PET-OMat-S (machine-learned potential) predicts that Mg2OS (Pmmn) (+1.6% biaxial strain in the (001) plane) has a strain energy E$_s$ of 4.266 meV atom⁻¹ and an average in-plane stress (tensile positive) of 2.912 GPa.